Task: estimate the r²SCAN ΔSCF on r²SCAN+rVV10 geometries result for a C atom (in C9H9O3Ru; bonded to O and Ru; one of 3 alike) of the adsorbed product of the step Ru(dmbd)(CO)3 → C9H9O3Ru* + H* (Ru(dmbd)(CO)3 dissociates at a C-H bond of one of the diene's methyls; dmbd = 2,3-dimethylbutadiene) on adsorbate-free Ru(0001) (adsorption density 0.99 nm⁻²) (remark: not checked against measurements; the product may have lower forms).
Answer: initial-state part of the C 1s shift (relative to C bonded to O and Ru in gaseous Ru(dmbd)(CO)3, after adding the adsorbate-free surface's work function) 1.16 eV

Q: What does r²SCAN ΔSCF on r²SCAN+rVV10 geometries give for a C atom (in C4H12NSi; bonded to 3 H and Si; one of 2 alike) of reacted SiMe3(NMe2) (split into C4H12NSi (on Ir and O) and CH3 (on O)) on Ir(111), with a quarter layer of O in fcc hollows (2×2) (coverage 0.98 per nm²) (remark: not checked against measurements; other products may be lower)?
A: The C 1s core-level shift in the initial-state approximation, referenced to C bonded to 3 H and Si in gaseous Me3SiNMe2 and vacuum-aligned by adding the adsorbate-free surface's work function is 1.97 eV.

Q: What does r²SCAN ΔSCF on r²SCAN+rVV10 geometries give for a C atom (bonded to 3 H and C; one of 2 alike) of intact adsorbed iPrOH on Mo(110) slab with a p(2×1) array of O adatoms in threefold-coordinated hollows (½ monolayer) (adsorption density 0.89 nm⁻²) (remark: not checked against measurements)?
A: The initial-state part of the C 1s shift (relative to C bonded to 3 H and C in gaseous iPrOH, after adding the adsorbate-free surface's work function) is 1.33 eV.

Q: What does r²SCAN ΔSCF on r²SCAN+rVV10 geometries give for a C atom (bonded to 3 F and C) of intact adsorbed CF3COOH on clean (0001) face of Al2O3 in the alpha phase (adsorption density 0.73 nm⁻²) (remark: not checked against measurements; at best metastable, as a reacted form is lower; a bond of the surface opens)?
A: The ΔBE_initial-state(C 1s) vs. C bonded to 3 F and C in CF3COOH(g) is -0.14 eV.